DFT results

* the reaction CH3NH2* → CH3* + NH2* on Al-terminated D023-ZrAl3(110): optB88-vdW//rev-vdW-DF2 (remark: the same calculation in rev-vdW-DF2 missed its lab check) reaction barrier measured from the adsorbed reactant 1.67 eV, Ea,app (from the gas-phase reactant) 0.52 eV
* anatase TiO2 co-doped with 1 B on Ti and 1 F on O sites per 16 formula units, lowest arrangement found, stress-free, space group P1, the ideal anatase cell's axes a ≤ b: DFT (PBEsol) (remark: the same calculation in PBEsol on the r2SCAN+rVV10 structure missed its lab check) a-axis high-frequency permittivity ε∞ 6.41, ε^∞_bb 6.21, ε∞ (E ∥ c) 5.99
* amorphous Ga-Zn-O with Ga:Zn = 2:1, O atom (bonded to 3 Ga; 2.75 Å from the defect) at an O vacancy (charge +2; the missing O was bonded to 2 Ga and 1 Zn; nearest metals Ga at 2.3 Å, Ga at 2.5 Å, Ga at 2.6 Å, Zn at 3.1 Å and Ga at 3.4 Å): r2SCAN meta-GGA (remark: not checked against measurements; a learned potential made the glass; without the cell's charged background, about 0.2 eV higher per unit of positive charge; with the core hole its sign may differ) ΔEB(O 1s, initial state) with respect to the pristine-film O average 0.75 eV, initial-state O 1s core-level binding energy shift relative to the same atom in the defect-free structure 0.12 eV
* pristine copper (110) substrate, C atom (in C2H5Zn; bonded to 3 H and C) of the adsorbed product of the step ZnEt2 → ZnEt* + Et*, coverage 0.93 per nm²: RPBE ΔSCF on r2SCAN+rVV10 geometries (remark: its lab check passed, but had no case like this; the product may have lower forms) C 1s core-level binding energy (CLBE, Fermi-level reference, aligned to one measured peak) 284.34 eV
* amorphous AlOF, ligand transfer F* + In(CH3)3 → CH3* + InF(CH3)2, which hands CH3 to a top Al atom (originally bonded to 4 F and 2 O), 1.39 nm² cell: rev-vdW-DF2//r2SCAN+rVV10 (remark: not checked against measurements; one site of one small amorphous model; the starting site has a lower form) energy of adsorption before the reaction step (negative if bound) -1.32 eV, energy change of reaction, separated reactants to products after desorption 0.95 eV, energy of the adsorbed product state with respect to the separated reactants 0.04 eV, desorption energy (E_des) of the gas-phase product 0.91 eV
* wet-etch step in which aqueous OH⁻ cleaves Si(OH)3-F at the Si-F bond, 6 further explicit waters, etchant at 1 mol/L, associative path: LC-ωPBE-D3(BJ)/SMD//B3LYP-D4 (remark: this method missed its lab check) Gibbs free energy of the reactant complex relative to the separated reactants at 25 °C -29.1 kJ mol⁻¹, ΔG‡(TS1) vs. separated reactants (Si–O formation + H transfer, 25 °C) 32.3 kJ mol⁻¹, free energy ΔG of the reaction intermediate referenced to infinitely separated reactants (adduct, 25 °C) -20.0 kJ mol⁻¹, Gibbs energy of the Si–F cleavage transition state (TS2) at 25 °C measured from the reactants at infinite separation 1.2 kJ mol⁻¹, G_rel of the product complex (25 °C, reference: infinitely separated reactants) -43.1 kJ mol⁻¹
* 4H-SiC in P63mc, molybdenum dopant on a silicon site (Mo_Si), 4H polytype, charge +1, spin 1/2, on the quasi-cubic site of Si, about Cs symmetry, nucleus: Si with 4 C at 1.87 to 1.90 Å, 3.08 Å from the atom with the most spin, mean of 2 alike: r2SCAN on HSE06 geometries (remark: the isotropic part lacks core polarization) isotropic hyperfine interaction with the ²⁹Si nucleus -46.3 MHz, anisotropic ²⁹Si hyperfine constant b (A∥ = a + 2b) -2.68 MHz
* GaN with dual cation substitution by Be (4.17%) and Ge (4.17%) in the layered-hexagonal (h-BN-type) phase, layers held planar, stress-free, one quasi-random Ga44Be2Ge2N48 cell: r2SCAN+rVV10 ECN of Ga 3.5, mean bond length at Ga sites 1.928 Å, ECN of Be 3.0, mean bond length at Be sites 1.730 Å, ECN of Ge 3.6, mean bond length at Ge sites 1.878 Å
* amorphous In-Ga-Zn oxide (In:Ga:Zn = 3:1:1), O atom (neighbours Ga at 1.82 Å (which has 5 O), Ga at 1.85 Å (4 O), In at 2.47 Å (6 O); 2.35 Å from the defect) at an O vacancy with one H 2.8 Å away (charge -1; as H on metal; the missing O was bonded to 3 In; the metals nearest to the vacant site are In at 1.6 Å, In at 1.8 Å, In at 2.3 Å, In at 3.2 Å and Ga at 3.6 Å): r2SCAN meta-GGA (remark: not checked against measurements; a learned potential made the glass; it may ionize in a larger cell; metals trap two of the electrons, and in HSE06 such forms are almost never as stable as charge +1; without the cell's charged background, about 0.2 eV higher per unit of positive charge; with the core hole its sign may differ) ΔEB(O 1s, initial state) with respect to the pristine-film O average -0.29 eV, initial-state O 1s core-level binding energy shift relative to the same atom in the defect-free structure -0.65 eV
* Sc at the Σ3 (112)[1-10] coherent twin boundary in bcc Mo, substituting for Mo, 1.37 solute atoms per nm²: PBEsol + Landauer transport (remark: the same calculation in r2SCAN missed its lab check on pure metals' clean boundaries; the solute hardly binds there; the solute's site lies off the boundary plane; may not be converged) added area-specific resistance vs. the undoped boundary 0.092 fΩ m², resistance–area product (RA) 0.740 fΩ m², mean electron reflection probability 47.9 %, area-normalized Landauer conductance 0.6470 ×10¹⁵ S/m²
* rutile SnO2, nitrogen dopant on an oxygen site adjacent to a nitrogen dopant on an oxygen site (N_O–N_O), charge +1, spin 1/2, about C1 symmetry, nucleus: Sn with 5 O at 2.05 to 2.10 Å and 1 N at 2.17 Å, 2.95 Å from the atom with the most spin: HSE06 hybrid DFT (remark: this charge is never the stable one; the isotropic part lacks core polarization) principal ¹¹⁹Sn hyperfine coupling constant of smallest magnitude -423 MHz, intermediate-magnitude principal value of the ¹¹⁹Sn hyperfine tensor -425 MHz, A(¹¹⁹Sn) principal value (largest in magnitude) -500 MHz
* alpha-quartz SiO2 in P3221, B on Si's site next to Mg on Si's site, in its lowest form at each charge: r2SCAN meta-GGA (remark: not checked against measurements) defect relaxation volume for q = 0 0.8 Å^3
* the reaction AlH(CH3)2* → Al(CH3)2* + H* on Al/Co-terminated CoAl(110) precovered with 14.3 Al per nm², 0.91 nm² cell: r2SCAN+rVV10//rev-vdW-DF2 (remark: the same calculation in rev-vdW-DF2 missed its lab check on clean surfaces' barriers; it may split as it lands; the slab's lower magnetic state isn't used) reaction barrier measured from the adsorbed reactant 0.24 eV
* O vacancy near the SiO2 interface on the polar faces of 4H-SiC (model 4), 5.1 Å into the amorphous SiO2 from interface 1, the Si face, (0001), of 4H-SiC against SiO2, total charge 0, reaction: Si-Si + a free H atom → Si• + H-Si, or a bridge of H: r2SCAN meta-GGA (remark: one path at one site in one model; may include a change elsewhere in the stack; the start is hardly a minimum; not checked against measurements) activation barrier in the forward direction 0.03 eV, energy difference between final and initial states, E_f − Ei -2.36 eV
* pristine (110) facet of W, ordered monolayer of the phosphonic acid C7H9O3P (R-PO(OH)2 → RPO3H* + ½ H2, R = benzyl), 4.04 molecules per nm², 2 per cell: rev-vdW-DF2 (remark: not checked against measurements) per-molecule reaction energy ΔEr (from the uncoated surface and gaseous reactant, ΔEr < 0 favorable) -3.10 eV, monolayer formation energy per unit area from the uncoated surface and the gas (negative if favourable) -12.5 eV/nm², WF of the uncoated surface 5.07 eV
* cubic Dy2O3, barium dopant on a dysprosium site (Ba_Dy), on the 8a site with 6 O neighbours at a mean 2.28 Å, with the pure elements as reservoirs: r2SCAN with HSE06 band edges (remark: the guest's 4f shell is frozen; not checked against measurements) formation energy ΔEf with the Fermi level at the center of the bandgap 3.85 eV, thermodynamically stable charge state at EF = E_VBM + Eg/2 -1 e